Simulation summary

| compound | system | theory | r_H–C (bond formed during the reaction) [Å] | bond order (Mayer) of the H–C bond formed on going from reactants to products |
|---|---|---|---|---|
| the transition state of the gas-phase protolysis Pt(CH3)3Cp + HBr → Pt(CH3)2CpBr + CH4 | singlet path, step 2 of 2 | ωB97X-D3(BJ) | 1.15 | 0.74 |